1. cubic ReCoAlSi (No. 216): DFT-r2SCAN volume 12.2 Å3/atom
2. rhombohedral Ag₃Ti₂S₆ (No. 148): r2SCAN+rVV10 mass density 4.52 g/cm³, energy above the convex hull of competing phases 170 meV/atom, E_coh per atom 4.14 eV/atom, D(EF) 0.60 per eV per atom
3. orthorhombic LaPt (No. 63): DFT-r2SCAN formation energy per atom -1.27 eV/atom; vs lab value: formation enthalpy -199 kJ/mol (298 K, high temperature calorimetry)
4. AgPN2 (I-42d), Pd on Ag's site: the study of a defect in HSE06 (in r2SCAN's lattice, along one configuration coordinate) FWHM of the defect emission band at 300 K (HSE06) 0.48 eV, defect HR factor at the HSE06 level 7
5. Ta5Ni21Pt5Te10 (I-4): DFT-r2SCAN mass density 10.24 g/cm³, energy above the convex hull of competing phases 34 meV/atom, E_coh per atom 4.93 eV/atom, D(EF) 0.47 per eV per atom
6. L12 LaPd₃ (No. 221): DFT-r2SCAN formation energy per atom -0.82 eV/atom
7. tetragonal Sr₁₀Ca₂Ga₄Al₁₀O₃₂Te (No. 82), Be on the Al site (Be_Al): r2SCAN, against HSE06's band edges acceptor level above the VBM 1.16 eV, depth ΔE of the deepest defect level from the closer of Ec and Ev 1.16 eV
8. Mg7Pt8Tl (P4/mmm): DFT-r2SCAN net spin moment 0.00 μ_B/atom